First-principles data

Calculations on MnCr2Se2O10 (space group C2/m, No. 12) with PBE+U yield a largest spin moment on one atom of 4.640 μB.